crystal  symmetry  case  functional  remark  result
TaMo2(001) surface  #63  9.0 Å film  MACE-MPA-0 (machine-learned potential)  -  surface energy γ 2.86 J m⁻²
Li2TaNbN4(010) surface  #12  4.6 Å film  DFT (LDA)  -  surface energy γ 2.80 J m⁻²
phi-AgIn2  I4/mcm  (101) surface, 6.5 Å film  DFT-PBEsol  -  mean distance to the closest neighbouring atom 2.823 Å; slab thickness between the outermost nuclei 5.035 Å; shortest interatomic distance 2.775 Å
CuPt-ordered GaAlAs2  R3m  (11-20) surface, 4.1 Å film  PBE+D3(BJ)  doubtful: it includes the strain energy of another functional's geometry  surface energy γ 0.72 J m⁻²